Calculated properties

Compound  Symmetry  Functional  Result
monoclinic Ni2Al5Ge  P2_1/m, #11  r2SCAN meta-GGA  mass per unit volume 4.68 g/cm³; energy relative to the most stable decomposition products 71 meV per atom; cohesive energy 4.23 eV/atom; density of states at the Fermi level 0.24 per eV per atom
trigonal Hf2Zr3N6  P-3m1, #164  r2SCAN meta-GGA  mass per unit volume 8.89 g/cm³; cohesive energy 7.13 eV/atom; density of states at the Fermi level 0.145 per eV per atom